MnAlSb2O6 in No. 1 was studied in r2SCAN+rVV10, where its V/N equals 14.3 A^3/atom. FeNiSb2 in No. 164 was studied in r2SCAN+rVV10, where its crystal density equals 8.32 g/cm^3, its signed distance to the hull of all other phases (positive above) equals 96 meV atom⁻¹, its cohesion energy equals 3.92 eV/atom and its density of states at the Fermi energy equals 0.62 per eV per atom.